According to optB88-vdW on rev-vdW-DF2 geometries, an ordered monolayer of the phosphonic acid C8H19O3P (R-PO(OH)2 → RPO3H* + H*, R = octyl, H* on a surface anion) on clean monoclinic WO3(001) (molecules packed at 1.84 per nm², 1 to a cell) (remark: this kind of calculation missed its lab check; such changes were mostly too negative; protons moved, so the layer isn't quite the equation's product) has a ΔWF upon coating (vacuum-level offset, band bending not included) of -1.26 eV.
According to optB88-vdW on rev-vdW-DF2 geometries, an ordered monolayer of the thiol C12H26S (R-SH → RS* + ½ H2, R = dodecyl) on pristine (111) facet of Pt (molecules packed at 5 per nm², 1 to a cell) (remark: this kind of calculation missed its lab check; such changes were mostly too negative; noisy by about 0.05 eV) has a ΔΦ of -2.32 eV.
According to BEEF-vdW on rev-vdW-DF2 geometries, an ordered monolayer of the silanetriol C6H8O3Si (O-H* + R-Si(OH)3 → O-Si(OH)2R* + H2O, R = phenyl) on hydroxylated α-Al2O3(0001) (15.3 bridging OH/nm²) (molecules packed at 5.11 per nm², 2 to a cell) (remark: this kind of calculation missed its lab check; such changes were mostly too negative; the silanes aren't cross-linked) has a ΔWF upon coating (vacuum-level offset, band bending not included) of 1.17 eV.
At the r2SCAN+rVV10 on rev-vdW-DF2 geometries level, an ordered monolayer of the silanetriol C11H26O3Si (O-H* + R-Si(OH)3 → O-Si(OH)2R* + H2O, R = undecyl) on hydroxylated α-cristobalite SiO2(101) with 4.9 OH/nm² as single silanols (molecules packed at 4.9 per nm², 2 to a cell) (remark: this kind of calculation missed its lab check; such changes were mostly too negative; the silanes aren't cross-linked) shows a ΔWF upon coating (vacuum-level offset, band bending not included) of -0.07 eV.
At the BEEF-vdW on rev-vdW-DF2 geometries level, an ordered monolayer of the aminosilane C8H21NSi (O-H* + R-SiMe2(NMe2) → O-SiMe2R* + HNMe2, R = butyl) on β-Si3N4(0001) with 6.0 OH and 6.0 NH per nm² (2 molecules per nm², 1 per cell) (remark: this kind of calculation missed its lab check; such changes were mostly too negative) shows a ΔWF upon coating (vacuum-level offset, band bending not included) of -1.09 eV.
At the optB88-vdW on rev-vdW-DF2 geometries level, an ordered monolayer of the phosphonic acid C8H19O3P (R-PO(OH)2 → RPO3* + H2, R = octyl) on pristine (111) facet of Cu (molecules packed at 4.55 per nm², 1 to a cell) (remark: this kind of calculation missed its lab check; such changes were mostly too negative; noisy by about 0.05 eV) shows a ΔΦ of -1.11 eV.
At the rev-vdW-DF2 level, an ordered monolayer of the amine C10H6F17N (R-NH2 → RNH2*, R = 1H,1H,2H,2H-perfluorodecyl) on clean monoclinic HfO2(-111) (molecules packed at 2.29 per nm², 1 to a cell) (remark: this kind of calculation missed its lab check; such changes were mostly too negative) shows a ΔWF upon coating (vacuum-level offset, band bending not included) of -0.65 eV.
According to BEEF-vdW on rev-vdW-DF2 geometries, an ordered monolayer of the phosphonic acid C11H25O4P (R-PO(OH)2 → RPO3H* + H*, R = 11-hydroxyundecyl, H* on a surface anion) on bare Cu2O(111) (3.23 molecules per nm², 1 per cell) (remark: this kind of calculation missed its lab check; such changes were mostly too negative; a non-stoichiometric surface may be more stable; includes a rearrangement of the surface) has a ΔWF upon coating (vacuum-level offset, band bending not included) of -0.71 eV.
According to rev-vdW-DF2, an ordered monolayer of the amine C12H27N (R-NH2 → RNH2*, R = dodecyl) on clean anatase TiO2(101) surface (molecules packed at 3.45 per nm², 2 to a cell) (remark: this kind of calculation missed its lab check; such changes were mostly too negative) has a ΔWF upon coating (vacuum-level offset, band bending not included) of -2.26 eV.
At the BEEF-vdW on rev-vdW-DF2 geometries level, an ordered monolayer of the carboxylic acid C5H10O2 (R-COOH → RCOO* + H*, R = butyl, H* on a surface anion) on bare monoclinic ZrO2(-111) (4.51 molecules per nm², 2 per cell) (remark: this kind of calculation missed its lab check; such changes were mostly too negative) shows a ΔWF upon coating (vacuum-level offset, band bending not included) of -0.82 eV.
According to BEEF-vdW on rev-vdW-DF2 geometries, an ordered monolayer of the sulfonic acid C12H26O3S (R-SO3H → RSO3* + ½ H2, R = dodecyl) on bare Co(0001) (4.76 molecules per nm², 1 per cell) (remark: this kind of calculation missed its lab check; such changes were mostly too negative) has a ΔΦ of -0.59 eV.
According to rev-vdW-DF2, an ordered monolayer of the phosphonic acid C8H19O3P (R-PO(OH)2 → RPO3* + H2, R = octyl) on pristine (110) facet of W (molecules packed at 4.72 per nm², 1 to a cell) (remark: this kind of calculation missed its lab check; such changes were mostly too negative) has a ΔΦ of -1.74 eV.
At the optB88-vdW on rev-vdW-DF2 geometries level, an ordered monolayer of the thiol C8H18S (R-SH → RS* + H*, R = octyl, H* on a surface anion) on bare wurtzite ZnO(10-10) (molecules packed at 3.98 per nm², 2 to a cell) (remark: this kind of calculation missed its lab check; such changes were mostly too negative) shows a ΔWF upon coating (vacuum-level offset, band bending not included) of -0.77 eV.
At the optB88-vdW on rev-vdW-DF2 geometries level, an ordered monolayer of the thiol C2H6S (R-SH → RS* + ½ H2, R = ethyl) on pristine (0001) facet of Ru (molecules packed at 3.97 per nm², 1 to a cell) (remark: this kind of calculation missed its lab check; such changes were mostly too negative; noisy by about 0.05 eV) shows a ΔΦ of -2.20 eV.
According to BEEF-vdW on rev-vdW-DF2 geometries, an ordered monolayer of the alkyne C14H26 (R-C≡CH → RCC* + ½ H2, R = dodecyl) on pristine (110) facet of Mo (molecules packed at 4.09 per nm², 2 to a cell) (remark: this kind of calculation missed its lab check; such changes were mostly too negative) has a ΔΦ of -0.71 eV.
At the r2SCAN+rVV10 on rev-vdW-DF2 geometries level, an ordered monolayer of the alkene C8H8 (Si-H* + R-CH=CH2 → Si-CH2CH2R*, R = phenyl) on Si(111), with one H on each top Si atom (3.91 molecules per nm², 2 per cell) (remark: this kind of calculation missed its lab check; such changes were mostly too negative) shows a ΔWF upon coating (vacuum-level offset, band bending not included) of -0.50 eV.
At the BEEF-vdW on rev-vdW-DF2 geometries level, an ordered monolayer of the phosphonic acid C12H11O3P (R-PO(OH)2 → RPO3H* + ½ H2, R = biphenyl-4-yl) on clean TiN(100) surface (molecules packed at 3.2 per nm², 2 to a cell) (remark: this kind of calculation missed its lab check; such changes were mostly too negative) shows a ΔΦ of -0.23 eV.
According to r2SCAN+rVV10 on rev-vdW-DF2 geometries, an ordered monolayer of the thiol C8H18S (R-SH → RS* + ½ H2, R = octyl) on pristine (111) facet of Ir (molecules packed at 3.93 per nm², 1 to a cell) (remark: this kind of calculation missed its lab check; such changes were mostly too negative) has a ΔΦ of -1.97 eV.